alpha-Al<sub>2</sub>O<sub>3</sub> [R-3c, rhombohedral], point defect F<sub>i</sub> | r2SCAN (remark: the spin is unsure; a lower state may be missing) | unpaired electrons (charge +3): 0.0 | unpaired electrons (charge +2): 1 | unpaired electrons (charge +1): 0.0 | unpaired electrons (charge -1): 0.0 | local moment on the F atom (charge +2, in its PAW sphere): 0.01 μB
AlN with an amorphous structure, reaction Al-N + H2 → Al-H + H-N of one molecule with one Al-N bond, at one 1.9 Å bond picked as typical, with the attacked Al bonded to 4 N, and the leaving N to 4 Al at angles of 112°, 116° and 121° to the bond, with the molecule beside it, before it reacts | r2SCAN+rVV10 (remark: a learned potential made the glass) | Bader charge of the attacked Al: 2.42 e | Bader charge of the leaving N: -2.38 e | Bader charge of the molecule's attacking H: -0.07 e | Bader charge of the transferred H: -0.06 e
amorphous InGaZnO4 with 6.9 OH per nm², reaction MoO2Cl2 → MoO2Cl* + Cl* at a full inhibitor layer of aniline (bound by aniline + OH* → C6H6N* + H2O; 4.3 per nm²), 1.16 nm² cell | HSE06-D3(BJ)//r2SCAN+rVV10 (remark: not checked against measurements; one patch of a glass that a learned potential made; the slab has a lower form) | reaction energy (from the separated reactants to the adsorbed products): -0.78 eV
a single Co adatom on one layer of pseudomorphic Ag on Mo(110) | r2SCAN+rVV10 (remark: the clean slab's structure differs between functionals; the added element's arrangement is assumed) | energy change on exchange with a surface atom: -1.310 eV
bare θ-TaN(0001), ending in Ta, surface N atom (bonded to 6 Ta; 1.5 Å below the surface's top heavy atom; one of 12 alike) | RPBE ΔSCF on r2SCAN+rVV10 geometries (remark: its lab check passed, but had no case like this) | core-level N 1s binding energy (from the Fermi level, calibrated to one measured line): 397.80 eV | core-level N 1s binding-energy shift (relative to the substrate's own line): -0.22 eV
3-hexyne adsorbed on Si(100)-(2×1), with one H on each dimer atom, molecular adsorption, coverage 0.85 nm⁻² | rev-vdW-DF2//r2SCAN+rVV10 (remark: not checked against measurements; at best metastable, as a reacted form is lower in r2SCAN+rVV10) | adsorption energy (negative if bound): -0.37 eV
trigonal intermetallic Pd<sub>2</sub>In<sub>3</sub> [P-3m1, trigonal] | PBEsol + Boltzmann transport (remark: the same calculation in r2SCAN missed its lab check) | phonon-limited resistivity at 295 K (along a): 7.91 μΩ cm | phonon-limited resistivity at 295 K (along c): 12.1 μΩ cm | phonon-limited resistivity at 295 K (averaged over directions): 8.95 μΩ cm
cubic NiSi<sub>2</sub> (nickel silicide) [Fm-3m, cubic], (111) facet, outer planes as cut: Si/Si/Ni/Si at depths of 0.0/1.6/2.4/3.1 Å | r2SCAN+rVV10//rev-vdW-DF2 (remark: not checked against measurements) | surface energy (at mid-range chemical potentials): 1.91 J/m2
a-SiO<sub>2</sub> (4.1 OH/nm²), etch step (*O)2SiF2 + PF5(g) → (*O)SiF3 + *OPF4 (PF5 breaking the Si-O back bond; once the site has reacted with 1 HF), Si site with initial bond lengths Si-F 1.57, 1.58 Å and Si-O 1.59, 1.61 Å, breaking the 1.59 Å bond, 1.45 nm² cell | RPBE//r2SCAN+rVV10 (remark: r2SCAN+rVV10 missed its lab check on barriers; one patch of a glass that a learned potential made; one site of one small amorphous model; the surface is metastable, as it has a lower form) | activation barrier (from the adsorbed state): 1.56 eV | transition-state energy (relative to the separated reactants): 1.87 eV | reverse barrier: 1.80 eV | overall barrier (largest rise from any state to a later one): 1.87 eV
cubic Al [Fm-3m, cubic], Hf substituting for Al at the unstable stacking fault for 1/6[11-2] slip on (111) | r2SCAN | distance from Hf to its nearest atom (on the site nearest the fault plane): 2.802 Å | distance from Hf to its nearest atom (far from the fault): 2.854 Å | relaxation volume (far from the fault): 7.3 Å³
monoclinic Hf<sub>0.5</sub>Zr<sub>0.5</sub>O<sub>2</sub> (P21/c) alloyed with Si at 6.25% of the metal sites, on a (001) polar-phase template at +1% epitaxial strain, in its own energetically favored orientation, one Hf<sub>15</sub>Zr<sub>15</sub>Si<sub>2</sub>O<sub>64</sub> quasirandom configuration | LDA (remark: not checked against measurements) | calculated band gap (counting any defect levels): 3.83 eV
an O vacancy near the interface of amorphous HfO2 on amorphous InGaZn4O7, 2.7 Å into the amorphous InGaZn4O7 from interface 1, total charge 0, reaction: the O vacancy + H2 → 2 H on its cations | r2SCAN+rVV10 (remark: one path at one site in one model; may include a change elsewhere in the stack; a lower spin state wasn't relaxed; not checked against measurements) | energy of the transition state relative to the neutral site alone and H2 in the gas: 1.69 eV
amorphous In-Ga-Zn-O (In:Ga:Zn = 5:1:3), In atom (bonded to 6 O; 2.73 Å from the defect) at interstitial H (charge -1; as a hydroxyl; nearest metals Zn at 2.4 Å, In at 2.6 Å, In at 2.7 Å, In at 2.7 Å and In at 2.8 Å) | LAK on r2SCAN geometries (remark: such values missed their lab check, which had only other elements; a learned potential made the glass; it may ionize in a larger cell; metals trap two of the electrons, and in HSE06 such forms are almost never as stable as charge +1; the sign means little, as η is near 1) | quadrupole coupling C_Q of ¹¹⁵In: -174 MHz
tetragonal intermetallic CuAl<sub>2</sub> [I4/mcm, tetragonal], I<sub>i</sub> diffusion, iodine substitutes for and ejects a lattice aluminum atom during migration, bottleneck saddle for 3D percolation, 4 Cu and 5 Al around I, host Al pushed off the lattice sites | r2SCAN | shortest I-Cu distance: 2.63 Å | shortest I-Al distance: 2.86 Å | distance of I from the nearest ideal Al site (a vacated one): 0.80 Å
NiAl(110) with 1.1 Br per nm² on its terrace, etch step *NiBr + *Br → NiBr2(g) (the Ni is an adatom, and takes Br from the terrace), 0.92 nm² cell | rev-vdW-DF2//r2SCAN+rVV10 (remark: not checked against measurements) | reaction energy (to the adsorbed products, before desorption): -0.01 eV | reaction energy (to the adsorbed product in its lowest form found): -0.15 eV
amorphous Ti<sub>37</sub>Al<sub>27</sub>C<sub>36</sub> with one added Sn atom, relaxed from the largest voids, site-averaged | RPBE on r2SCAN geometries (remark: the same calculation in r2SCAN missed its lab check; a learned potential made the glass; other atoms move most in some hops; some hops don't start from their lowest state; single hops understate the barrier to diffusion) | barrier of the easiest single hop: 1.15 eV | solution energy at the easiest hop's saddle (against bulk Sn): 2.52 eV
monoclinic HfO<sub>2</sub> [P2<sub>1</sub>/c, monoclinic], F<sub>O</sub>–H<sub>i</sub> complex, O site surrounded by 3 Hf atoms averaging 2.08 Å away, m<sub>tot</sub>(q = +2) = 0 μB, m<sub>tot</sub>(q = +1) = 1 μB | DD-r2SCAN (remark: one charge is never the lowest (negative U); the pair isn't bound at some charges; the host also self-traps holes; such values missed their lab check) | emission width at 0 K (hole capture at charge +1): 0.55 eV
C<sub>2</sub>H<sub>2</sub>(ads) → 2 CH(ads) on NiSi(111) with Ni/Si termination | harmonic transition-state theory on rev-vdW-DF2 (remark: this method missed its lab check on barriers) | log10 of the forward rate constant in s⁻¹ (200 °C): -4.1 | log10 of the forward rate constant in s⁻¹ (300 °C): -1.1 | log10 of the forward rate constant in s⁻¹ (400 °C): 1.0 | log10 of the backward rate constant in s⁻¹ (300 °C, per site at unit coverages): -0.3 | log10 of the reaction probability per collision from the gas (300 °C): 0.0
Si<sub>0.5</sub>Ge<sub>0.5</sub>(100)-(2×1) with its dimer atoms each bearing one F, etch step (*Si)SiF3 + *Ge-F → *Si + *Ge + SiF4(g) (SiF4 leaving, with a neighbour's F; once the site has reacted with 2 F2), site where one silicon atom initially binds three fluorine atoms at 1.56, 1.59 and 1.60 Å and a second silicon at 2.34 Å, in-plane cell area 1.22 nm² | HSE06-D3(BJ)//r2SCAN+rVV10 (remark: r2SCAN+rVV10 missed its lab check on barriers; one random arrangement of the alloy) | activation barrier: 0.76 eV | reverse barrier (from an intermediate): 1.14 eV
wurtzite GaN with Gd on 8.33% of the cation sites, (0001) film at +3% biaxial strain, one quasi-random Ga44Gd4N48 cell, single domain | LDA (remark: the same calculation in r2SCAN+rVV10 missed its lab check) | piezoelectric constant d33,f of a clamped film (along its normal): 5.24 pm/V
isolated Na⁰–K⁰ atom pair, zero of energy at infinitely separated atoms, lowest electronic state obtained | scalar-relativistic ωB97M-V (remark: not checked against measurements) | interaction energy (1.5 Å apart): 9.930 eV | interaction energy (1.6 Å apart): 6.862 eV | interaction energy (1.8 Å apart): 3.358 eV | interaction energy (2 Å apart): 1.667 eV | interaction energy (2.2 Å apart): 0.756 eV | interaction energy (2.4 Å apart): 0.195 eV
bond breaking in a free PH molecule to give neutral P and H atoms | r2SCAN-D4//ωB97X-D3(BJ) (remark: not checked against measurements) | bond dissociation energy at 0 K: 3.11 eV
coherent rutile TiO<sub>2</sub>/SnO<sub>2</sub> multilayer with periodic (100) stacking, period of 1 + 1 cation planes, relaxed to zero stress | HSE06 on r2SCAN+rVV10 geometries (remark: not checked against measurements) | energy relative to 0.5 rutile TiO2 + 0.5 rutile SnO2: 51.0 meV per formula unit
the aqueous cleavage of the Si-O bond of SiF2-O in the ring SiF2O(SiH2O)2 (a cluster model of strained SiO2) by F⁻, 3 further explicit waters, etchant at 1 mol/L, associative path | ωB97M-V/C-PCM//B3LYP-D4 (remark: this method missed its lab check) | Gibbs energy barrier at 25 °C (largest rise from the reactants or any minimum reached first): 42.2 kJ/mol | log10 of the Eyring rate per bond in s⁻¹ (25 °C, 1 mol/L of etchant): 5.4
nitrogen incorporated in place of oxygen in an amorphous oxide of In, Ga and Zn in the atomic ratio 1:1:4, O site originally coordinated by three Zn (1.87, 1.92, 1.93 Å) and one In (2.24 Å), E<sub>F</sub> at the CBM, referenced to ½N<sub>2</sub> and ½O<sub>2</sub> | r2SCAN (remark: a learned potential made the glass; not checked against measurements, and a related check on crystals missed; a single hole may be bound too weakly; one site in one model) | formation energy (charge 0): 4.69 eV
reactant complex of the gas-phase ligand exchange Ni(CH2CHCH2)Cp + Al(CH3)3 → Ni(CH3)Cp + Al(CH2CHCH2)(CH3)2, S = 0 | ωB97X-D3(BJ) | Ni-C distance (bond that the reaction breaks): 1.96 Å | Ni-C Mayer bond order (bond that the reaction breaks): 2.01 | Al-C distance (bond that the reaction breaks): 1.97 Å | Al-C Mayer bond order (bond that the reaction breaks): 1.06 | Ni-C distance (bond that the reaction forms): 3.63 Å | Ni-C Mayer bond order (bond that the reaction forms): 0.00
Σ7 (321)[-111] symmetric tilt grain boundary in fluorite CoSi2 | PBEsol (remark: not checked against measurements; may include another fault beside the boundary; a lower structure may exist) | grain boundary energy: 1.200 J/m²
hydrolysis of the Si–F bond in SiH<sub>2</sub>(SiH<sub>3</sub>)–F (a cluster model of halogen-etched silicon) in aqueous solution, model with 3 extra explicit waters, reacting associatively in pure water | ωB97M-V/SMD//B3LYP-D4 (remark: this method missed its lab check; no saddle was found, so a constrained structure stands in for it) | electronic energy of the first transition state relative to the separated reactants (Si-O forms): -13.7 kJ/mol
interface model 2 of SiO<sub>2</sub> on Si(001), Si dangling bond (backed by three Si, a model of the Pb1 centre) near the interface, 1.1 Å into the Si from interface 2, total charge +1, reaction: Si-H + H in a bond of the channel → bare Si + H2 | r2SCAN + harmonic transition-state theory (remark: one path at one site in one model; only H's modes are counted; no tunnelling; the same calculation in HSE06 missed its lab check) | kinetic isotope effect on the forward rate, hydrogen over deuterium (at 125 °C): 2.0 | kinetic isotope effect on the forward rate, hydrogen over deuterium (at 400 °C): 1.7 | kinetic isotope effect on the reverse rate, hydrogen over deuterium (at 125 °C): 2.3 | kinetic isotope effect on the reverse rate, hydrogen over deuterium (at 400 °C): 2.1
the reaction Ti(N(CH3)2)(Cp)* → Ti(N(CH3)2)* + (Cp)* on Si-terminated C54-TiSi2(111) | rev-vdW-DF2 (remark: this method missed its lab check; no saddle, and the path may rise further) | energy of the proposed path's top above the adsorbed reactant: 1.77 eV
electron-impact fragmentation of CoI(CO)<sub>2</sub> gas into the anion CoI(CO)⁻ and the cation CO⁺ | PBE0-D3(BJ)//ωB97X-D3(BJ) (remark: not checked against measurements) | thermochemical threshold energy at 0 K: 13.28 eV
AlAs [F-43m], antiphase boundary on (110), after sliding sideways from the ideal structure, under 2% compressive biaxial strain in the plane | r2SCAN | expansion normal to the fault: 0.104 Å